Calculated properties

Formula  Space group  System  Method  Remark  Surface energy γ [J m-2]
CuCOPF6  P2_13  (211)-oriented surface  r2SCAN+U+rVV10  perhaps lowered by a distortion  0.13
Al6LiSi  R-3m  (20-25)-oriented surface  r2SCAN+rVV10  -  0.87